LAK with a full core hole on r2SCAN geometries gives an O atom (neighbours Ga at 1.85 Å (which has 4 O), Ga at 1.87 Å (4 O), In at 2.21 Å (5 O); 2.94 Å from the defect) at an O vacancy (charge 0; the missing O was bonded to 2 In and 1 Ga; nearest metals Ga at 1.8 Å, In at 1.8 Å, In at 2.7 Å, Ga at 2.9 Å and Zn at 3.3 Å) in amorphous InGaZnO<sub>4</sub> with a low mass density of 5.53 g cm⁻³ (convolved with a 1 eV broadening function, energies calibrated on the observed peak of ZnO) (remark: not checked against measurements; a learned potential made the glass) an O K-edge XAS peak cross-section (1st of 4 peaks) of 1.18 Mb, an O K-edge absorption cross section at the 2nd of 4 peaks of 0.68 Mb, an absolute height of the 3rd of 4 oxygen K-edge absorption peaks of 0.52 Mb and an O K-edge XAS intensity at the top of peak 4 of 4 (as a cross section) of 0.45 Mb.